Computed values

With HSE06, we obtain for a fluorine dopant on an oxygen site adjacent to a hydrogen interstitial in hexagonal GeO2 (charge +1, spin 1/2, about C1 symmetry, nucleus: O with 2 Ge at 1.77 to 1.78 Å, 2.42 Å from the atom with the most spin) (remark: this charge is never the stable one; the sign means little, as η is near 1) a quadrupole coupling eQVzz/h of ¹⁷O of 6.53 MHz and a field-gradient asymmetry η of 1. Calculations on a hafnium dopant on a lanthanum site adjacent to a hydrogen interstitial in hexagonal La2O3 (charge +2, C1 symmetry, local vibrational mode: the 3rd highest of 3 found about its light atoms, a bend or wag of H across its bond to O) with HSE06 at r²SCAN's lattice yield a harmonic wavenumber of 968 cm-1. With PBEsol ΔSCF on r²SCAN geometries, we obtain for the gallium–vacancy pair in diamond-cubic Ge (space group Fd-3m, cubic) (at the measured lattice, charge -3, atom: Ge with 4 Ge at 2.49 to 3.20 Å, 2.0 Å from the defect) (remark: such values missed their lab check; one k-point can split like atoms by about 0.3 eV) a core-level Ge 2p binding-energy shift (relative to the perfect crystal) of -1.08 eV. Calculations on Ga on Mo's site in Mo3Al (space group Pm-3n) (rich limits set by the pure elements or spontaneous vacancies, ignoring other compounds) with RPBE on r²SCAN geometries (remark: not checked against measurements) yield a solution energy (Mo-rich, Ga from bulk Ga) of 1.29 eV and a solution energy (Al-rich, Ga from bulk Ga) of 0.98 eV. With PBE0-D3(BJ)/SMD//B3LYP-D4, we obtain for Si–O bond cleavage in SiF3-OGa(OH)2(H2O) (gallium silicate cluster model) by HF in aqueous solution (3 further explicit waters, etchant at 1 mol/L, associative path) (remark: this method missed its lab check; includes the metal's uptake of water; the metal may hold too few waters; forms with a further bridge, which can be much lower, were left out) a Gibbs energy of the reactant complex relative to the separated reactants (25 °C) of -17.9 kJ/mol, a Gibbs energy of the first transition state relative to the separated reactants (Si-F forms, 25 °C) of 11.4 kJ/mol, a Gibbs energy of the first intermediate relative to the separated reactants (adduct, 25 °C) of -15.6 kJ/mol, a Gibbs energy of the second transition state relative to the separated reactants (H transfer, 25 °C) of -16.4 kJ/mol, a Gibbs energy of the second intermediate relative to the separated reactants (adduct, 25 °C) of -17.9 kJ/mol and a Gibbs energy of the third transition state relative to the separated reactants (Si-O forms, 25 °C) of 5.6 kJ/mol. With LAK on r²SCAN geometries, we obtain for an O atom (bonded to 3 Ga; to 2 Ga and 1 Zn without the defect; 2.82 Å from the defect) at an O vacancy holding one H (charge +1; as H on metal; the missing O was bonded to 3 Ga and 1 Zn; nearest metals Ga at 1.7 Å, Ga at 2.1 Å, Ga at 2.3 Å, Zn at 2.8 Å and Ga at 3.5 Å) in amorphous gallium-zinc oxide (5:1 Ga:Zn) (remark: such values missed their lab check; a learned potential made the glass) a quadrupole coupling C_Q of ¹⁷O of 4.61 MHz. With PBEsol, we obtain for the band of the C-C stretch of CH bonded to two C and Co (the lower in wavenumber of 2 such; one mode per cell) at the reacting site after the step CoCp(CO)2 → Co(C5H5)(CO)* + CO* on pristine Mo(110) (1.1 nm² cell) (remark: the product may have lower forms) a mean length of the stretching bonds of 1.432 Å. With r2SCAN, we obtain for an O atom (bonded to 3 In and 1 Zn; 2.85 Å from the defect) at an O vacancy (charge +2; the missing O was bonded to 1 In and 3 Zn; nearest metals Zn at 2.3 Å, In at 2.3 Å, Zn at 2.6 Å, Zn at 2.7 Å and Zn at 2.7 Å) in amorphous indium-zinc oxide (1:3 In:Zn) (remark: such values missed their lab check; a learned potential made the glass) a quadrupole coupling C_Q of ¹⁷O of 3.33 MHz and a field-gradient asymmetry η of 0.76. Calculations on the aqueous oxidation of the Si-H bond of Si(SiH3)(OH)2-H (a cluster model of silicon) by ClO⁻ (3 further explicit waters, etchant at 1 mol/L, multistep oxidation) with LC-ωPBE-D3(BJ)/SMD//B3LYP-D4 (remark: this method missed its lab check; the change with temperature is unreliable; only the oxidant's O transfer was searched, and its Cl transfer may be much faster) yield a log10 of the Eyring rate per bond in s⁻¹ (80 °C, 1 mol/L of etchant) of -2.0. With r2SCAN, we obtain for interstitial phosphorus in 3C-GaP (charge -1, C2 symmetry, further mode above the host's phonon bands: the highest of 2, largest on a P with 4 Ga as neighbours) a harmonic wavenumber of 420 cm-1. Calculations on Co(CH3CH(CH3)NC(CH2)NCH(CH3)CH3)(iPr-amd) adsorbed on Co/Si-terminated CoSi2(110) (iPr-amd: N,N'-diisopropylacetamidinate) with rev-vdW-DF2 (remark: this method missed its lab check) yield a formation energy (against Co(s), CH4(g), NH3(g) and H2(g)) of 12.58 eV. Calculations on the pre-reactive complex for the protonolysis reaction AlFI2 + HI → AlI3 + HF in the gas phase (singlet) with PW6B95-D3(BJ)//ωB97X-D3(BJ) (remark: not checked against measurements) yield an enthalpy at 298 K relative to the separated reactants of -34.5 kJ/mol.